Calculated properties

rev-vdW-DF2 predicts that the elementary step CF2C(O)CC(CF3)O* + * → CF3C(O)CC(CF)O* + F* on Rh(100) has a r(C···F) of the scissile bond in the transition structure of 1.91 Å, a magnitude of the imaginary frequency at the transition state in the rigid-slab approximation of 232 cm-1, a net Bader charge on the adsorbate in the activated complex of -1.25 e and a zero-point energy correction to the forward activation energy of -0.04 eV.